formula & symmetry & case & method & remark & result \\
\hline
chromium–cesium neutral-atom pair in isolation & - & lowest electronic state found, relative to the separate atoms & scalar-relativistic r2SCAN & not checked against measurements & interaction energy at a separation of 0.3 Å 8238.3 eV; interaction energy at a separation of 0.35 Å 5573.0 eV; interaction energy at a separation of 0.4 Å 3927.5 eV; interaction energy at a separation of 0.45 Å 2833.3 eV; interaction energy at a separation of 0.5 Å 2046.6 eV; interaction energy at a separation of 0.6 Å 1107.2 eV \\
gas-phase reaction Ir(C5Me5)(cod) → Ir(cod) + C5Me5 & - & cod: 1,5-cyclooctadiene & ωB97M(2)//PBE0-D3(BJ) & not checked against measurements; far from the other functionals & bond dissociation enthalpy at 298 K 524.8 kJ mol⁻¹ \\
wurtzite ZnO & P63mc & interstitial F, charge -1, no free-carrier scattering, 1e20 defects/cm³ & HSE06 (partly with r2SCAN force constants) + T-matrix and Boltzmann transport & the same calculation in r2SCAN missed its lab check on dopants that give free carriers; the defect's scattering is probably a little low & avg. phonon-defect relaxation rate 1/τ$_{def}$ (f = 1.5 THz) 1.8 ns⁻¹; avg. phonon-defect relaxation rate 1/τ$_{def}$ (f = 2 THz) 5.5 ns⁻¹; avg. phonon-defect relaxation rate 1/τ$_{def}$ (f = 3 THz) 34 ns⁻¹; avg. phonon-defect relaxation rate 1/τ$_{def}$ (f = 4 THz) 51 ns⁻¹ \\
bare NiSi(010), in the setting Pnma, whose b is the shortest axis & - & surface Si atom (bonded to 4 Ni and Si, and to W of the adsorbate; 0.1 Å above the adsorbate-free surface's top heavy atom) beside reacted WCl6 (split into Cl4W (on Ni and Si) and 2 × Cl (on Si)), coverage 0.89 per nm² & r2SCAN ΔSCF on r2SCAN+rVV10 geometries & its lab check passed, but had no case like this; the thin slab distorts; the surface is metastable, as it has a lower form; other products may be lower & Si 2p3/2 core-level binding energy relative to E$_{F}$ (calibrated against one experimental peak) 99.09 eV; Si 2p3/2 chemical shift referenced to the substrate's own Si 2p3/2 line -0.48 eV; initial-state contribution to the substrate-referenced silicon 2p3/2 binding-energy shift -0.42 eV; relaxation contribution to the Si 2p3/2 chemical shift with respect to the substrate peak -0.06 eV \\
clean tungsten (110) surface & - & reaction Ru(EtCp)2 → Ru(EtCp)* + EtCp* (Ru(EtCp)2 = bis(ethylcyclopentadienyl)ruthenium), 1.13 nm² cell & r2SCAN+rVV10 & this method missed its lab check on barriers; a higher saddle may lie on the way; crowded by its periodic images & transition-state level, with the zero of energy at the separated reactants -3.41 eV \\
fluorine-on-oxygen substitutional defect in amorphous indium-gallium-zinc oxide (In:Ga:Zn molar ratio of 3:1:2) & - & at an O site originally bonded to In at 2.09 Å, In at 2.10 Å, In at 2.15 Å, Fermi level at the conduction band minimum, against ½F2 and ½O2 & DD-PBE0 & a learned potential made the glass; not checked against measurements; one site in one model & formation energy in charge state +1 -0.69 eV \\
As substituting for Si at the coincidence interface of C54 TiSi2(001) with Ti-terminated TiN(111) & - & one solute atom per 1.38 nm², matched at 7:19 surface cells, rotated by 4.2°, TiN strained by -3.1% and -3.6%, with a the shortest axis and c the longest & GGA-PBEsol & the same calculation in r2SCAN missed its lab check; an idealized interface, with no sites tried inside the TiN; the host has moments that may be an artifact; the interface was relaxed in a higher electronic state; the conductor would break within itself first & change in ideal work of separation per segregant atom, Rice-Wang thermodynamic model, segregant on the TiSi$_{2}$ fracture surface (negative if embrittling) -0.07 eV \\
3C-silicon carbide & - & Na substitutional on Si (NaSi), neutral, 3 unpaired electrons, 1e20 defects/cm³, 300 K, relaxation-time approximation & PBEsol (partly with r2SCAN force constants) + T-matrix and Boltzmann transport & the same calculation in r2SCAN missed its lab check; leaves out scattering by the defect's spin or reorientation; may not be converged in the phonon mesh; the change in the bonds probably reaches beyond the atoms calculated; from a small supercell, whose images affect the defect strongly & 50% accumulation frequency of the lattice thermal conductivity 2.5 THz; phonon mean free path at 50% cumulative thermal conductivity 1300 nm \\
the aqueous half-reaction [RuF6]²⁻ + e⁻ ⇌ [RuF6]³⁻ & - & - & ωB97M-V/C-PCM//B3LYP-D4 with no outer waters and a literature proton hydration energy & the same calculation in ωB97M-V/SMD missed its lab check & standard reduction potential vs. SHE -0.24 V \\
β-Si$_{3}$N$_{4}$(0001) surface terminated with 6.0 NH$_{2}$ and 6.0 NH per nm² & - & band of the N-H stretch of hydrogen-bonded NH bonded to two Si (mixed with the N-H stretch of weakly hydrogen-bonded NH bonded to two Si; one mode per cell) at the reacting site after the step Mo(CO)6 → Mo(CO)5* + CO, 1.5 nm² cell & GGA-PBEsol & not checked against measurements; the product may have lower forms & IR intensity per cell with the field normal to the surface 18 km/mol \\
free-standing (010) slab of monoclinic (P21/c) HfO$_{2}$ with 6 cation layers & - & at +1.5% biaxial strain, bare & r2SCAN+rVV10 & not checked against measurements & average metal–oxygen bond distance for surface O bonded to 2 cations 1.99 Å; mean QTAIM charge of surface O with 2 nearest-neighbour cations -1.24 e; average metal–oxygen bond distance for surface O bonded to 4 cations 2.23 Å; mean QTAIM charge of surface O with 4 nearest-neighbour cations -1.37 e \\
indium zinc oxide (amorphous, 1 In per 3 Zn) & - & Zn atom (neighbours O at 1.93, 1.96, 1.96 and 2.06 Å; nearest metal Zn at 2.63 Å; 2.61 Å from the defect) at interstitial H (charge +1; as a hydroxyl; nearest metals Zn at 2.4 Å, Zn at 2.5 Å, Zn at 2.6 Å, In at 2.7 Å and Zn at 2.8 Å) & LAK ΔSCF on r2SCAN geometries & not checked against measurements; a learned potential made the glass; includes a lasting rearrangement of the glass; without the cell's charged background, about 0.2 eV higher per unit of positive charge & ΔE$_{B}$(Zn 2p) with respect to the pristine-film Zn average -0.37 eV \\
Ag(111) slab, initially bare, with Cl surface coverage of 13.9 atoms per square nanometre & - & removal of one surface atom as Ag(g), 0.86 nm² cell & r2SCAN+rVV10 & not checked against measurements; a rebuilt layer, which a real surface needn't reach; an upper bound & removal energy at the easiest site found, with any ligands taken from the surface 3.41 eV \\
[001]-axis Σ29(520) STGB in fcc-Ir & - & - & GGA-PBEsol & not checked against measurements & work of separation per unit area 5.00 J/m² \\
amorphous indium gallium zinc oxide (In:Ga:Zn = 5:1:3 in atomic ratio) with interstitial chlorine & - & mean over sites, Fermi level at the conduction band minimum, against ½Cl2 & HSE & a learned potential made the glass; not checked against measurements & formation energy in charge state -1 -0.35 eV \\
SiCl$_{2}$CH$_{2}$CHCH$_{2}$* on Co/Si-terminated CoSi$_{2}$(110) & - & - & optB88-vdW//rev-vdW-DF2 & the same calculation in rev-vdW-DF2 missed its lab check & ΔE$_{form}$ (ref. CH$_{4}$(g), SiH$_{4}$(g), HCl(g), H$_{2}$(g)) -0.94 eV \\
non-crystalline In–Ga–Zn oxide with [In]:[Ga]:[Zn] = 1:1:4 & - & Zn atom (neighbours O at 1.94, 1.99 and 2.01 Å; H at 1.67 Å; nearest metal Zn at 2.76 Å; 1.67 Å from the defect) at interstitial H (charge -1; as H on metal; nearest metals Zn at 1.7 Å, Zn at 1.7 Å, In at 2.8 Å, Ga at 3.0 Å and Zn at 3.4 Å) & HSE06 ΔSCF on r2SCAN geometries & not checked against measurements; a learned potential made the glass; usually not the lowest form at this charge; without the cell's charged background, about 0.2 eV higher per unit of positive charge & ΔE$_{B}$(Zn 2p) with respect to the pristine-film Zn average 0.01 eV \\
HfF$_{4}$(100) slab with one more HfF$_{4}$ unit & - & reaction Hf(acac)2* + 2 F* → HfF2(acac)2(g) at the added Hf atom (originally bonded to 6 F), 1.52 nm² cell & ωB97M-V//r2SCAN+rVV10 & not checked against measurements & desorption energy of the volatile etch product 3.19 eV \\
non-crystalline In–Ga–Zn oxide with [In]:[Ga]:[Zn] = 1:3:2 & - & O atom (neighbours Zn at 1.90 Å (which has 4 O), Zn at 1.90 Å (5 O), Zn at 1.98 Å (4 O), Ga at 2.26 Å (5 O); 3.98 Å from the defect) with the most spin in its sphere at interstitial H (charge 0; as H on metal; nearest metals Zn at 1.6 Å, In at 2.2 Å, Ga at 2.5 Å, Ga at 3.1 Å and Ga at 3.2 Å) & HSE06 on r2SCAN geometries & a learned potential made the glass; the structure isn't a minimum in HSE06; this form is never the stable one in HSE06 & ¹⁷O a$_{iso}$ -14.4 MHz; smallest-magnitude principal value of the ¹⁷O hyperfine tensor 24.5 MHz; ¹⁷O hyperfine coupling A$_{yy}$ (intermediate-magnitude principal value) 24.8 MHz; principal value of A(¹⁷O) with the largest magnitude -92.6 MHz \\
copper–tungsten neutral-atom pair in isolation & - & lowest electronic state found, the interaction energy over the bare nuclei's repulsion & scalar-relativistic r2SCAN & not checked against measurements; lacks spin-orbit coupling, which matters here & interatomic screening function at 1 Å separation 0.00474; interatomic screening function at 1.1 Å separation 0.00318; interatomic screening function at 1.2 Å separation 0.00213; interatomic screening function at 1.3 Å separation 0.00141; interatomic screening function at 1.4 Å separation 0.000927; interatomic screening function at 1.5 Å separation 0.000594 \\
Ta & Im-3m & dissolved Si & RPBE on r2SCAN geometries & the same calculation in r2SCAN missed its lab check on differences between solutes & equilibrium activation energy for diffusion by the vacancy mechanism, relative to its most stable site 3.26 eV \\
amorphous InGaZnO4 (cooled at 270 K/ps) & - & O atom (bonded to 1 In, 1 Ga and 1 Zn; 3.28 Å from the defect) at an O vacancy holding one H (charge +1; as H on metal; the missing O was bonded to 1 In, 1 Ga and 2 Zn; nearest metals Zn at 1.6 Å, In at 2.2 Å, Zn at 2.6 Å, Ga at 3.1 Å and In at 3.4 Å) & LAK on r2SCAN geometries & such values missed their lab check; a learned potential made the glass; includes a lasting rearrangement of the glass & ¹⁷O quadrupole coupling constant (C_Q) 5.41 MHz \\
reaction SiH3Cl* → SiH3* + Cl* on Si-terminated NiSi2(111) precovered with 3.3 (EtCp) per nm² & - & 1.54 nm² cell & optB88-vdW//rev-vdW-DF2 & the same calculation in rev-vdW-DF2 missed its lab check on clean surfaces' barriers; the layer rearranges into a lower form than its reference; the layer has a lower arrangement that the search missed; the barrier may be too high, as the path starts above the reactants' lowest state; the surface itself rearranges; the search may have missed a lower arrangement of the layer & E$_{a}$ of the reverse step, with the products adsorbed apart as the reference 1.48 eV \\
free-standing (111) slab of monoclinic (P21/c) Hf$_{0.5}$Zr$_{0.5}$O$_{2}$ with 2 cation layers & - & Hf and Zr in alternate planes, with 4 × (O replaced by 2 F) on each face per 49 Å² cell & HSE06 on r2SCAN+rVV10 geometries & this method missed its lab check; it may have no barrier to the lower form; only metastable; the k-mesh can miss a band edge & ionisation potential from the bulk valence band maximum at the higher-vacuum-level face 10.97 eV; ionization energy (IE) from the bulk VBM to the lower of the two faces' vacuum levels 10.95 eV \\